When a C atom (in C2H6N; bonded to 3 H and N; one of 2 alike) of reacted Ta(NMe2)5 (split into C8H24N4Ta (on Al and O) and C2H6N (on Al)) on bare α-Al2O3(0001) (coverage 0.73 per nm²) is calculated with HSE06 ΔSCF on r2SCAN+rVV10 geometries (remark: not checked against measurements; other products may be lower), the core-level C 1s binding-energy shift (relative to C bonded to 3 H and N in gaseous Ta(NMe2)5) is -0.71 eV. When vacancy-mediated Mn diffusion on the Ti sublattice in hexagonal close-packed titanium (path: the lowest for long-range travel within one plane) is calculated with DFT (PBEsol), the migration barrier is 0.57 eV.